DFT results

GGA-PBEsol predicts that Sr2VMoO6 (space group Fm-3m) (remark: not the ground state; doubtful) has a ΔE_f of -2.7 eV per atom.

As measured, Hg1 O4 S1 (Pmn21) has a formation enthalpy of -707.5 kJ/mol (298 K). LDA predicts that cubic Hg1 O4 S1 (space group F-43m) (remark: doubtful: it includes the strain energy of another functional's geometry) has a ΔE_f of -1.1 eV per atom.

WC gives monoclinic Ga3 In2 N8 Sb3 (space group Pm) (remark: doubtful: it includes the strain energy of another functional's geometry) a ΔE_f of 0.1 eV per atom.

r2SCAN+rVV10 gives trigonal Nb1 Se2 Te2 Ti1 (space group P3m1) (remark: doubtful: it includes the strain energy of another functional's geometry) a ΔE_f of -0.9 eV per atom.

rSCAN predicts that tetragonal Ca1 O6 Sr1 Ti2 (space group I4mm) (remark: doubtful: it includes the strain energy of another functional's geometry) has a ΔE_f of -3.4 eV per atom.

r²SCAN gives LaScAl2O6 (space group I-42m) a ΔE_f of -3.5 eV per atom.

Experimentally, HfPt3 (P63/mmc) has a formation enthalpy of -1.33 eV/atom (298 K). PET-OMat-S (machine-learned potential) predicts that D024 HfPt3 (space group P63/mmc) has a ΔE_f of -1.1 eV per atom.

r2SCAN+SOC gives trigonal Cd6 S2 Se1 Te3 (space group P31m) a ΔE_f of -0.6 eV per atom.

PBE+U predicts that Li2Ti7Cr2O19 (space group C2/m) has a ΔE_f of -3.1 eV per atom.

Measurements on ZnSe (F-43m) find a formation enthalpy of -163 kJ/mol (298 K). PET-OMAD-S+D3(BJ) (machine-learned potential) gives wurtzite ZnSe (space group P63mc) a ΔE_f of -0.6 eV per atom.

WC predicts that hexagonal Cd1 In2 O6 Sn1 (space group P-6m2) (remark: doubtful: it includes the strain energy of another functional's geometry) has a ΔE_f of -1.3 eV per atom.

SevenNet-l3i5+D3(BJ) (machine-learned potential) gives tetragonal Hf1 O8 Si1 Zn4 (space group I-4) a ΔE_f of -2.1 eV per atom.

MACE-MPA-0 (machine-learned potential) predicts that tetragonal Ge1 Ni1 Pd1 (space group P4/nmm) has a ΔE_f of -0.5 eV per atom.

GGA-PBEsol predicts that orthorhombic Ge1 Pb1 Si4 (space group Imm2) has a ΔE_f of 0.2 eV per atom.

GGA-PBE gives rhombohedral Hg1 Mg1 S2 (space group R3m) a ΔE_f of -0.8 eV per atom.

GGA-PBEsol predicts that monoclinic Hf5 N6 Nb1 (space group P2/m) has a ΔE_f of -1.9 eV per atom.